compound & symmetry & functional & αR (VBM, r2SCAN) [eV Å] & ΔE_valley (VBM, r2SCAN) [meV] \\
\hline
BrCuIn2Se3 & #1 & r²SCAN with spin-orbit coupling & 0.32 & 0.000 \\